First-principles data

According to optB88-vdW, Ga₉Co₂K (P6/mmm) has a density of states within about 0.4 eV of the Fermi level of 0.269 states/eV per atom. At the WC level, WZr₂SiO₈ (R3m) (+2.25% uniaxial strain along [0001]) (remark: doubtful: the average over energy may be far from the value at the Fermi level itself, and can even change the other way) shows a density of states within about 0.4 eV of the Fermi level of 0.316 states/eV per atom. According to r2SCAN+SOC, NiIr₁₁ (P-6m2) (+1.2% uniaxial strain along [1-100]) has a density of states within about 0.4 eV of the Fermi level of 1.256 states/eV per atom. At the DFT (LDA) level, Cd₇SnS₂Se₆ (P4mm) shows a density of states within about 0.4 eV of the Fermi level of 0.179 states/eV per atom. According to MS2, BaFe2Al9 (P6/mmm) (-1.5% biaxial strain in the (0001) plane) (remark: doubtful) has a density of states within about 0.4 eV of the Fermi level of 0.513 states/eV per atom. At the DFT (LDA) level, WTi3S3Se5 (Pm) shows a density of states within about 0.4 eV of the Fermi level of 0.506 states/eV per atom. At the revTPSS level, InTlMg₁₀ (C2) (-3.6% biaxial strain in the (001) plane) shows a density of states within about 0.4 eV of the Fermi level of 0.385 states/eV per atom. At the DFT (LDA) level, OsFeSr₂O₆ (P4/mmm) (P4/mmm order with 33% unlike pairs) (remark: doubtful) shows a density of states within about 0.4 eV of the Fermi level of 0.441 states/eV per atom and a largest spin moment on one atom of 3.063 μB.